DFT results

Ag5Sn intermetallic (P-62m), -1% isotropic strain within the (0001) plane; r2SCAN meta-GGA (remark: without LO-TO splitting); highest zone-center phonon: 154 cm-1
Cd2Mg2S3Se (Pmm2); LMBJ; electron effective mass: 0.28 m_e
Mg2SeTe (P3m1), pressure: 3 GPa; revPBE0; calculated smallest direct gap: 3.521 eV
AuRh (P-6m2), on the lattice of IrRh; r²SCAN+rVV10 (remark: doubtful); mean Fermi velocity: 3.703 10⁵ m/s